## monoclinic Mo3O7F2 in C2
r²SCAN results
modulus of rigidity: 91 GPa
Young modulus: 235 GPa

## trigonal Mo2CH in P-3m1
r²SCAN results
modulus of rigidity: 111 GPa
Young modulus: 292 GPa

## orthorhombic BONH2 in Pna2_1
r²SCAN results
modulus of rigidity: 73 GPa
Young modulus: 170 GPa

## tetragonal Ac4AsS3 in I4/mmm
r²SCAN results
modulus of rigidity: 39 GPa
Young modulus: 99 GPa

## rhombohedral hafnium lead carbide in R-3m
r²SCAN results
modulus of rigidity: 58 GPa
Young modulus: 151 GPa

## Ba2Ge in Fm-3m
r²SCAN results
modulus of rigidity: 12 GPa
Young modulus: 30 GPa

## tetragonal K2CoV2O7 in P-42_1m
r2SCAN+U results
modulus of rigidity: 19 GPa
Young modulus: 49 GPa

## monoclinic Ti3ReO8 in P2/m
r²SCAN results
modulus of rigidity: 109 GPa
Young modulus: 282 GPa

## rhombohedral ZnSc8Hf3Zr4N16 in R3m
r²SCAN results
modulus of rigidity: 169 GPa
Young modulus: 408 GPa

## cubic Ta2OF4 in Im-3m
r²SCAN results
modulus of rigidity: 43 GPa
Young modulus: 115 GPa

## δ-tantalum nitride
r²SCAN results
modulus of rigidity: 117 GPa
Young modulus: 316 GPa
experiment: TaN (hexagonal): Young's modulus = 590 GPa

## monoclinic MgCdP4 in Pc
r²SCAN results
modulus of rigidity: 27 GPa
Young modulus: 71 GPa